DFT results

Crystal, Space group, System, Functional, Remark, Result
actinium manganese silicide AcMn₂Si₂, "I4/mmm, No. 139", -, r²SCAN, -, shear modulus 64 GPa; Young's modulus 151 GPa
vanadium monoxide, "C2/m, No. 12", (101) surface, r²SCAN, -, work function 3.12 eV
tungsten iron silicide WFeSi₂, "P-6m2, No. 187", -, r²SCAN, -, magnetic moment 0.45 μB per atom
FeCoAl2, P4/mmm, (101) surface, r²SCAN, -, surface energy 2.45 J/m²
intermetallic Fe₄Co₃Ga, "P4/mbm, No. 127", -, r²SCAN, -, theoretical band gap 0.00 eV
sodium silver fluoride NaAg₂F₆, "C2/c, No. 15", -, HSE, -, volume 15.1 Å³ per atom
intermetallic La₂Mn₃Ni₄Ga₃, "P6/mmm, No. 191", -, r²SCAN, -, density 7.37 g/cm³; energy above competing phases 136 meV/atom; cohesive energy 4.09 eV/atom; states at Fermi level 0.59 per eV per atom
molybdenum manganese carbide Mo₃Mn₃C, "Fd-3m, No. 227", -, r²SCAN, -, magnetic moment 0.41 μB per atom
lithium iridium hydride LiIr₂H₆, "Fm-3m, No. 225", -, r²SCAN, -, Bader charge of H -0.23 e
YCu3CrTc3O12, R-3, -, r2SCAN+U, -, theoretical least direct gap 0.90 eV
In2CrTe6, P1, -, r2SCAN+rVV10, -, magnetic moment 0.00 μB per atom
GeVO4, P-421m, -, r2SCAN+U, -, largest atomic moment 0.83 μB; magnetisation 0.00 T; lead of parallel spins over the best other order -4 meV per magnetic atom
lutetium gallium hafnium oxide LuGaHfO₅, "Pnma, No. 62", -, r²SCAN, -, volume 12.0 Å³ per atom
Cs₂₀P₆TeCl₁₄, "P-3, No. 147", -, r²SCAN, -, density 3.22 g/cm³; energy above competing phases 58 meV/atom; cohesive energy 3.04 eV/atom
Nb₃ZrLaSr₃O₁₂, "C2/c, No. 15", -, r²SCAN, -, formation energy -3.19 eV per atom
intermetallic ZrRh₄Ir, "F-43m, No. 216", (100) surface, r²SCAN, perhaps lowered by a distortion, surface energy 1.80 J/m²